First-principles data

Compound, Space group, System, Functional, Median free path ℓ of the phonons that carry heat [nm], Median heat-carrier speed [km/s], Median τph (heat carriers) [ps]
CdBiO3, "R3, #146", 300 K, DFT (r2SCAN), 44, 2.0, 17
MoMnSe4, "P-6m2, #187", 600 K, r2SCAN+rVV10, 58, 2.6, 17
Na2Cd3Br8, C2/m, at 300 K, r2SCAN+rVV10, 12, 1.3, 7.8
CoNi7Si8, P-1, at 300 K, DFT (r2SCAN), 44, 4.1, 9.9
Mg4Bi2O9, "P-3c1, #165", 300 K, DFT (r2SCAN), 95, 3.2, 20
SnAuAgBaSe4, "C2, #5", 300 K, r2SCAN+rVV10, 17, 1.3, 12
NbTaMgBa3O9, "P3m1, #156", 300 K, DFT (r2SCAN), 35, 2.9, 10
RhSbS3, "Pnma, #62", 300 K, DFT (r2SCAN), 23, 2.2, 13
GaZnAgF6, "P-31c, #163", 300 K, DFT (r2SCAN), 5.8, 1.8, 3.6
MnB4, "Pnnm, #58", 300 K, DFT (r2SCAN), 130, 6.7, 19
YB4, "P4/mbm, #127", 600 K, DFT (r2SCAN), 100, 4.9, 24
FeOF, Pnma, at 600 K, r2SCAN+U, 7.2, 3.1, 2.2
SnNiF6, "R-3, #148", 300 K, r2SCAN+U, 23, 2.9, 7.8
half-Heusler BiPdHo, -, 600 K, DFT (r2SCAN), 17, 1.8, 6.5
half-Heusler ErAuSn, F-43m, at 600 K, DFT (r2SCAN), 24, 1.9, 12
Y2NiRuO6, P21/c, at 600 K, r2SCAN+U, 19, 3.1, 4.8